DFT results

Compound  Space group  Case  Method  Result
matlockite-type BaFCl  P4/nmm  -  GGA-PBEsol  computed band gap Eg 5.73 eV
InTlS3  #160  -1% biaxial strain in the (0001) plane  PBE+D3(BJ)  energy difference ΔE with respect to the unstrained lattice 1.821 meV atom⁻¹; avg. in-plane stress (+ = tension) -1.249 GPa
BiNaRb2Cl6  #123  +2% biaxial strain in the (001) plane  GGA-PBE  lattice strain Δd/d0 of the (001) planes -1.098 %
TiAlSnLaO6  #216  +2% uniaxial strain along [111]  GGA-PBE  cell parameter a 7.781 Å; mass per unit volume 6.043 g/cc